Simulation summary

At the r2SCAN+rVV10 level, tetragonal Bi2 O4 Pb2 Se1 in I4/mmm (orbitals: Bi O Pb Se) shows a share of O p at the bottom of a free layer's empty states of 6 %, a share of Pb s at the bottom of a free layer's empty states of 1 %, a share of Pb p at the bottom of a free layer's empty states of 5 %, a share of Se s at the bottom of a free layer's empty states of 6 % and a share of Se p at the bottom of a free layer's empty states of 0.00 %.